First-principles data

H interstitial near the o-HfO2(100)/a-SiO2 interface, 0.9 Å into the amorphous SiO2 from interface 1, bonded to 1 O at charge +1, bonded to 1 Si at charge -1 by HISS (remark: one site in one model; a metastable level in HSE06; the H stays a proton, with its electrons on the stack's own atoms; the same calculation in HSE06 missed its lab check) -> Fermi energy, from the orthorhombic HfO2 VBM, at which charge states +1 and 0 are equally stable 6.54 eV, Fermi energy, from the orthorhombic HfO2 VBM, at which charge states 0 and -1 are equally stable 2.87 eV
an O vacancy near the interface of orthorhombic HfO2(100) on amorphous Al2O3, 2.8 Å into the orthorhombic HfO2 from interface 2, at a site bonded to 4 Hf by DFT (r2SCAN) (remark: one site in one model; a metastable level in HSE06; the same calculation in HSE06 missed its lab check) -> Fermi energy, from the orthorhombic HfO2 VBM, at which charge states +1 and 0 are equally stable 2.96 eV